First-principles data

| formula | space group | system | theory | remark | surface energy [J/m²] |
|---|---|---|---|---|---|
| PbSnSSe | Cm | (010) surface, 6.3 Å film | DFT-LDA | doubtful: it includes the strain energy of another functional's geometry | 0.50 |
| AgAu₂ | I4/mmm, No. 139 | (001) surface plane, film 6.1 angstroms in thickness | SevenNet-0 (machine-learned potential) | - | 0.72 |
| HfPd₅Sc₄ | P4/mmm, No. 123 | (110) surface plane, film 9.2 angstroms in thickness | HSE | doubtful: it includes the strain energy of another functional's geometry | 1.30 |
| alpha-vanadium(V) oxide | Pmmn, No. 59 | (100) surface plane, film 3.5 angstroms in thickness | HSE | - | 0.33 |
| Co₂Fe₃ | I4/mmm, No. 139 | (001) surface plane, film 7.0 angstroms in thickness | r2SCAN+SOC | doubtful: it includes the strain energy of another functional's geometry | 2.77 |
| KScRu2O6 | Imm2 | (100) surface, 8.4 Å film | BEEF-vdW | doubtful: it includes the strain energy of another functional's geometry | 0.96 |
| potassium hexafluorogermanate | Fm3̄m, No. 225 | (110) surface plane, film 8.7 angstroms in thickness | SevenNet-l3i5 (machine-learned potential) | - | 0.19 |
| S₂TeZn₃ | Imm2, No. 44 | (100) surface plane, film 9.9 angstroms in thickness | HSEsol | doubtful: it includes the strain energy of another functional's geometry | 0.39 |
| InNbTi₂ | Cmcm, No. 63 | (001) surface plane, film 7.1 angstroms in thickness | r²SCAN | - | 1.96 |
| Rh₃SiY₂ | P6₃/mmc, No. 194 | (101̄0) surface plane, film 4.7 angstroms in thickness | r²SCAN | - | 1.72 |
| CdZn4SeTe4 | Imm2 | (100) surface, 4.3 Å film | PET-OMat-S (machine-learned potential) | - | 0.18 |
| ZrNb3CN3 | P3m1 | (11-20) surface, 6.1 Å film | HSE | doubtful: it includes the strain energy of another functional's geometry | 2.77 |
| In₂N₃Sc | P3̄m1, No. 164 | (101̄0) surface plane, film 8.5 angstroms in thickness | r²SCAN | - | 2.74 |
| CuGaZr | F4̄3m, No. 216 | (110) surface plane, film 6.3 angstroms in thickness | HSE | doubtful: it includes the strain energy of another functional's geometry | 2.07 |
| ordered RbCl₀.₂I₀.₈ | Immm, No. 71 | (010) surface plane, film 10.8 angstroms in thickness | r²SCAN | - | 0.09 |
| Au5Zn4Al | P4/mmm | (110) surface, 4.5 Å film | WC | doubtful: it includes the strain energy of another functional's geometry | 1.26 |
| L12 trinickel silicide | - | (311) surface plane, film 7.3 angstroms in thickness | SCAN+rVV10 | doubtful: it includes the strain energy of another functional's geometry | 2.89 |
| C₂NbV₂ | R3̄m, No. 166 | (112̄0) surface plane, film 6.0 angstroms in thickness | GGA-PBEsol | - | 3.46 |
| CdHg₂S₃ | Cmc2₁, No. 36 | (100) surface plane, film 6.2 angstroms in thickness | GGA-PBEsol | - | 0.23 |
| Nb₂Ru | I4/mmm, No. 139 | (001) surface plane, film 9.6 angstroms in thickness | MACE-MPA-0 (machine-learned potential) | - | 2.38 |
| CoCu | R3̄m, No. 166 | (101̄1) surface plane, film 6.4 angstroms in thickness | r²SCAN | - | 2.19 |
| ordered In₀.₂₅Al₀.₇₅P₀.₂₅As₀.₇₅ | P3m1, No. 156 | (112̄0) surface plane, film 6.1 angstroms in thickness | CHGNet 0.3.0+D3(BJ) (machine-learned potential) | - | 0.58 |
| K2NiF4-type AgCs₂F₄ | I4/mmm, No. 139 | (001) surface plane, film 14.4 angstroms in thickness | HSE | doubtful: it includes the strain energy of another functional's geometry | 0.11 |
| Ag₂GaS₃ | Cc, No. 9 | (010) surface plane, film 6.0 angstroms in thickness | r²SCAN | - | 0.52 |
| PtRh₂ | P3̄m1, No. 164 | (0001) surface plane, film 19.9 angstroms in thickness | optB86b-vdW | - | 2.73 |
| NbSnY | P4/nmm, No. 129 | (100) surface plane, film 6.2 angstroms in thickness | HSE | doubtful: it includes the strain energy of another functional's geometry | 1.61 |
| potassium hydrogen sulfide | R3m, No. 160 | (112̄0) surface plane, film 7.4 angstroms in thickness | mBEEF | - | 0.26 |
| FrLuS₂ | P6₃/mmc, No. 194 | (112̄0) surface plane, film 9.9 angstroms in thickness | r²SCAN | - | 0.54 |
| rhombohedral lanthanum cobalt manganite | - | (112̄0) surface plane, film 8.2 angstroms in thickness | r²SCAN | - | 1.08 |
| Ga₃Ti₂ | P4/m, No. 83 | (110) surface plane, film 4.4 angstroms in thickness | PET-OMat-S (machine-learned potential) | - | 1.79 |
| Al₂AuCa | Cmcm, No. 63 | (001) surface plane, film 7.0 angstroms in thickness | TM | doubtful: it includes the strain energy of another functional's geometry | 1.49 |
| CuIrSrZn | R3m, No. 160 | (112̄0) surface plane, film 4.3 angstroms in thickness | r²SCAN | - | 1.11 |